Calculated properties

HInS$_2$ (R3m) by rMGGAC (remark: doubtful: the run may have ended in a false, metastable or unconverged electronic or spin state) → CBM effective mass 0.30 m₀
MgGeN$_2$O$_8$ (C2/m) by DFT-PBEsol → CBM effective mass 0.46 m₀